According to r2SCAN+rVV10, the band of the C-C stretch of CH3 bonded to C (mixed with the C-C stretch of CH2 bonded to C and Si; one mode per cell) at the reacting site after the step O-H* + Si(nPr)(OMe)3 → O-Si(nPr)(OMe)2* + MeOH on (101)-oriented alpha-cristobalite SiO<sub>2</sub> with 4.9 Q3 Si-OH surface sites per nm² (A<sub>cell</sub> = 1.6 nm²) (remark: such values missed their lab check in r2SCAN+rVV10; the product may have lower forms) has a vibrational frequency in the harmonic approximation of 1075 cm^-1.